DFT results

Formula  Symmetry  Theory  Energy of mixing from BaCuAs and BaAuAs in the P63/mmc structure [meV/atom]
orthorhombic Au3CuBa4As4  Imm2  DFT (PBEsol)  5.651